a shorted capacitor of polar (Pca21) ZrO2 (001) between W(110) electrodes, 8 cation planes thick, bcc W strained to fit the film, abrupt single-domain model, polarization counted from cubic fluorite, with 1/2 O removed and 1/2 N added for each outermost cation at its top interface, polarized away from the top interface by r2SCAN+rVV10 (remark: not checked against measurements) → ratio of the out-of-plane polarization in the middle of the film to that of the bulk 108 %
a shorted capacitor of wurtzite Ga0.67Sc0.33N (0001) between W-ended WN(0001) electrodes, 8 cation planes thick, ordered alloy with zigzag chains of the rarer cation, NiAs-type WN strained to fit the film, single domain by r2SCAN+rVV10 (remark: not checked against measurements; an interface reacted) → ratio of the out-of-plane polarization in the middle of the film to that of the bulk 101 %
zero-bias (short-circuit) wurtzite GaN(0001) capacitor with two LaO-terminated LaNiO3(001) contacts, 8 cation planes thick, cubic perovskite LaNiO3 strained to fit the film, single domain by r2SCAN+rVV10 (remark: not checked against measurements; an electrode reconstructed; an interface reacted) → ratio of the out-of-plane polarization in the middle of the film to that of the bulk 98 %
shorted capacitor of polar (Pca21) Hf0.5Zr0.5O2 (001) on Ti-ended TiN(111) and under Pd(111), 8 cation planes thick, ordered alloy, rock-salt TiN and fcc Pd strained to fit the film, abrupt single-domain model, polarization counted from cubic fluorite, polarized away from the top interface by r2SCAN+rVV10 (remark: not checked against measurements; the top electrode is strained by up to 5.4%; the film became distorted at an interface) → ratio of the out-of-plane polarization in the middle of the film to that of the bulk 67 %
a shorted capacitor of polar (Pca21) Hf0.5Zr0.5O2 (111) between Pt(111) electrodes, 6 cation planes thick, ordered alloy, fcc Pt strained to fit the film, abrupt single-domain model, polarization counted from cubic fluorite, with 1/2 H added for each outermost cation at its top interface, polarized away from the top interface by r2SCAN+rVV10 (remark: not checked against measurements) → ratio of the out-of-plane polarization in the middle of the film to that of the bulk 106 %
short-circuited Mo(110)/Pca2_1-HfO2(001)/Mo(110) heterostructure, 8 cation planes thick, bcc Mo strained to fit the film, abrupt single-domain model, polarization counted from cubic fluorite, with 1/2 O added for each outermost cation at its top interface, polarized toward the top interface by r2SCAN+rVV10 (remark: not checked against measurements) → ratio of the out-of-plane polarization in the middle of the film to that of the bulk 96 %
a shorted capacitor of wurtzite Zn0.67Mg0.33O (0001) between N-ended VN(111) electrodes, 8 cation planes thick, ordered alloy with zigzag chains of the rarer cation, rock-salt VN strained to fit the film, abrupt single-domain model by r2SCAN+rVV10 (remark: not checked against measurements; an electrode reconstructed) → ratio of the out-of-plane polarization in the middle of the film to that of the bulk 101 %
short-circuited capacitor of tetragonal P4mm PbZr0.5Ti0.5O3(001) with Co-terminated CoAl(001) electrodes, 17 cation planes thick, ending in PbO, ordered alloy, CsCl-type CoAl strained to fit the film, abrupt single-domain model by r2SCAN+rVV10 (remark: not checked against measurements) → ratio of the out-of-plane polarization in the middle of the film to that of the bulk 95 %